InAl3P2As2 (11-20) in No. 160, 10.0 Å thin film by vdW-DF3-opt1 (remark: doubtful: it includes the strain energy of another functional's geometry) → surface energy 0.88 J/m2
SrAu2SiSe4 (010) in No. 23, 15.4 Å thin film by PET-OMat-S (machine-learned potential) → surface energy 0.28 J/m2
Ga2TeS in P-3m1 by TM → harmonic average of the effective mass of holes over crystal directions 0.262 m_0
WPt6Zn in P4/mmm, neutral He interstitial, 32-atom cell, from the pure elements by PET-OMat-S (machine-learned potential) → E_form 3.14 eV
ordered In0.5Ga0.5Se in No. 12 by r2SCAN+D3(BJ) → harmonic average of the effective mass of holes over crystal directions 0.274 m_0
Mg2InPN4 in No. 31, substitutional germanium on the indium site (Ge_In), substitution level 1/8 by r2SCAN+D3(BJ)-ATM → total spin magnetic moment of the cell 1 μB, largest atomic spin magnetic moment 0.117 μB
HgZn4S3Se2 (100) in No. 44, 7.9 Å thin film by DFT (LDA) → surface energy 0.52 J/m2
Nb5Ge2Sb in No. 69 by HSEsol → density of states within about 0.4 eV of the Fermi energy 0.434 states/eV per atom
Ba6PtAs2 in No. 2, substitutional cobalt on the platinum site (Co_Pt), substitution level 1/4 by DFT-r2SCAN → ΔE_sub 3.82 eV
Zr6PtPd in I4/mmm, (100) surface, 4.7 Å film by DFT-HSE06 → calculated VBM–CBM gap 0.00 eV
TaSi2 in No. 151 by GAM → density of states within about 0.4 eV of the Fermi energy 0.324 states/eV per atom
LaRh4Sn6 (001) in No. 121, 4.8 Å thin film by DFT-PBEsol → density of states within about 0.2 eV of the Fermi energy 0.443 states/eV per atom